Computed values

In-Ga-O in the amorphous phase (In:Ga at. ratio 2:1), random O atom, defect-free | r2SCAN with half a core hole (remark: such values missed their lab check; a learned potential made the glass) | onset energy E_onset of the O K absorption edge at 0.25 Mb (average of the 7 sites with a first coordination shell of 3 In, 1 eV broadening, calibrated against the measured ZnO peak) 531.05 eV | average O K-edge XAS onset for the 18 atoms with 3 In and 1 Ga nearest neighbors (σ_abs = 0.25 Mb, 1 eV broadening, calibrated against the measured peak of ZnO) 531.87 eV | onset energy E_onset of the O K absorption edge at 0.25 Mb (average of the 12 sites with a first coordination shell of 4 In, 1 eV broadening, calibrated against the measured ZnO peak) 531.50 eV | average O K-edge XAS onset for the 6 atoms with 1 In and 2 Ga nearest neighbors (σ_abs = 0.25 Mb, 1 eV broadening, calibrated against the measured peak of ZnO) 532.45 eV | O K-edge NEXAFS centroid position (528 to 548 eV, broadened by 1 eV, energy axis calibrated on the experimental ZnO peak, mean of 64 absorbing sites) 538.65 eV | O K-edge absorption centroid (528–548 eV, 1 eV broadening, calibrated to the measured ZnO peak, minimum over 64 sites) 537.93 eV